DFT results

According to ωB97X-D3(BJ), the gas-phase protolysis Ru(CH3)Cp(CO)2 + HBr → RuCpBr(CO)2 + CH4 has an entropy of reaction at 298 K and 1 bar of -4.4 J/(mol K) and a vibrational zero-point term in ΔrH of 7.2 kJ mol⁻¹.
According to ωB97X-D3(BJ), the gas-phase protolysis ScCp2Cl + HCOOH → Sc(HCOO)Cp2 + HCl has an entropy of reaction at 298 K and 1 bar of -42.6 J/(mol K) and a vibrational zero-point term in ΔrH of -10.7 kJ mol⁻¹.
At the ωB97X-D3(BJ) level, SnCl2(g) + HN(CH3)2(g) → Sn(N(CH3)2)Cl(g) + HCl(g) shows an entropy of reaction at 298 K and 1 bar of -24.9 J/(mol K) and a vibrational zero-point term in ΔrH of -12.3 kJ mol⁻¹.
According to ωB97X-D3(BJ), the gas-phase abstraction Ni(Me-amd)2 + OH → Ni(CH3NC(CH3)NCH2)(Me-amd) + H2O (Me-amd: N,N'-dimethylacetamidinate) (remark: spin-contaminated) has an entropy of reaction at 298 K and 1 bar of 19.9 J/(mol K) and a vibrational zero-point term in ΔrH of -0.7 kJ mol⁻¹.
According to ωB97X-D3(BJ), the protonolysis reaction SiCl4(g) + PH3(g) → PH2SiCl3(g) + HCl(g) has an entropy of reaction at 298 K and 1 bar of 17.1 J/(mol K) and a vibrational zero-point term in ΔrH of -2.2 kJ mol⁻¹.
At the ωB97X-D3(BJ) level, the gas-phase reaction Hf(MeCp)2(CH3)2 + cyclo[OSiH2OSiH2] → Hf(OSiH2OSiH2(cyclo[C(CH3)CHCHCHCH]))(MeCp)(CH3)2 (second reactant: a molecular model of a siloxane ring of two Si; surface modeled: silica) shows an entropy of reaction at 298 K and 1 bar of -124.7 J/(mol K) and a vibrational zero-point term in ΔrH of -4.2 kJ mol⁻¹.
At the ωB97X-D3(BJ) level, the gas-phase oxidative addition NbCp(CO)3 + CH3OH → NbH(CH3O)Cp(CO)3 shows an entropy of reaction at 298 K and 1 bar of -161.7 J/(mol K) and a vibrational zero-point term in ΔrH of -5.9 kJ mol⁻¹.
According to ωB97X-D3(BJ), the gas-phase protolysis Ti(N(CH3)2)3Cp + HI → Ti(N(CH3)2)2CpI + HN(CH3)2 has an entropy of reaction at 298 K and 1 bar of 16.5 J/(mol K) and a vibrational zero-point term in ΔrH of 18.9 kJ mol⁻¹.
At the ωB97X-D3(BJ) level, the gas-phase protolysis MoI4 + HN(CH3)2 → Mo(N(CH3)2)I3 + HI shows an entropy of reaction at 298 K and 1 bar of 0.1 J/(mol K) and a vibrational zero-point term in ΔrH of -15.1 kJ mol⁻¹.
According to ωB97X-D3(BJ), the gas-phase protolysis SiH3N(CH3)2 + HN(CH3)2 → SiH2(N(CH3)2)2 + H2 has an entropy of reaction at 298 K and 1 bar of -54.6 J/(mol K) and a vibrational zero-point term in ΔrH of -18.8 kJ mol⁻¹.
According to ωB97X-D3(BJ), the vapor-phase conversion of NbH3Cl2 and AlH3 into NbH4Cl and AlH2Cl by exchange of ligands has an entropy of reaction at 298 K and 1 bar of 22.1 J/(mol K) and a vibrational zero-point term in ΔrH of 0.0 kJ mol⁻¹.
At the ωB97X-D3(BJ) level, the gas-phase abstraction MoCl5 + GeH3 → MoCl4 + GeH3Cl shows an entropy of reaction at 298 K and 1 bar of -1.9 J/(mol K) and a vibrational zero-point term in ΔrH of 7.0 kJ mol⁻¹.
According to PBE0-D3(BJ), the gas-phase reaction Ga(C5Me5) → Ga + C5Me5 (remark: not checked against measurements) has a reaction entropy at 298 K and 1 bar of 140 J/(mol K).
At the ωB97X-D3(BJ) level, the protonolysis reaction GeCl4(g) + CH3SH(g) → GeCl3SCH3(g) + HCl(g) shows an entropy of reaction at 298 K and 1 bar of -3.5 J/(mol K) and a vibrational zero-point term in ΔrH of -3.4 kJ mol⁻¹.
According to ωB97X-D3(BJ), the gas-phase protolysis TaH3Cp2 + HBr → TaH2Cp2Br + H2 has an entropy of reaction at 298 K and 1 bar of -31.4 J/(mol K) and a vibrational zero-point term in ΔrH of -3.2 kJ mol⁻¹.
According to ωB97X-D3(BJ), the gas-phase reaction of Al(N(CH3)2)3 with atomic hydrogen to form Al(CH3NCH2)(N(CH3)2)2 and H2 has an entropy of reaction at 298 K and 1 bar of 38.5 J/(mol K) and a vibrational zero-point term in ΔrH of -10.2 kJ mol⁻¹.